Computed values

Ba$_3$Ru$_2$O$_9$ (barium ruthenium oxide) (Cmcm, #63), (001) slab by DFT-r2SCAN => work function φ 4.44 eV
LiMg2Pd (Fm-3m), (310) surface by DFT-r2SCAN => work function φ 3.23 eV
Ti2AuO (P63/mmc), (10-12) surface by DFT-r2SCAN => work function φ 3.60 eV
Heusler Fe$_2$VAl, (110) slab, non-spin-polarized by DFT-r2SCAN => work function φ 4.78 eV
ScHfOs$_2$ intermetallic (Fm$\bar{3}$m, #225), (211) slab by DFT-r2SCAN => work function φ 3.79 eV
IrPt$_3$Si$_2$ (iridium platinum silicide) (Pmmm, #47), (212) slab by DFT-r2SCAN => work function φ 5.15 eV
Zr$_3$Nb$_2$Ga$_3$B (zirconium niobium gallium boride) (P6$_3$/mcm, #193), (10$\bar{1}$0) slab by DFT-r2SCAN => work function φ 4.96 eV
IrCuBe2 (Fm-3m), (331) surface by DFT-r2SCAN => work function φ 4.92 eV
Ti$_5$V$_4$C$_6$ (titanium vanadium carbide) (C2/m, #12), (13$\bar{2}$) slab by DFT-r2SCAN => work function φ 4.31 eV
SbTe$_3$ (P$\bar{3}$m1, #164), (01$\bar{1}$2) slab by r2SCAN+rVV10 => work function φ 4.80 eV
Li2Ti9N12 (C2/m), (001) surface by DFT-PBEsol => work function φ 2.72 eV
Ni$_3$Pt$_3$GeSi$_2$ (P$\bar{6}$2m, #189), (20$\bar{2}$1) slab, non-spin-polarized by DFT-r2SCAN => work function φ 4.89 eV